DFT results

Calculations on Ti5Al11 (P4mm) with r2SCAN yield a bulk modulus B_0 of 117 GPa.